Simulation summary

cubic NTa (F-43m), lattice parameters set to HfN values by GGA-PBEsol (remark: without LO-TO splitting) -> maximum zone-center phonon frequency (no LO-TO splitting) 307 cm-1
cubic AgF6KSi (F-43m) by PBE+D3(BJ) -> lowest Γ-point phonon frequency excluding acoustic modes (imaginary reported as negative) -57.16 cm-1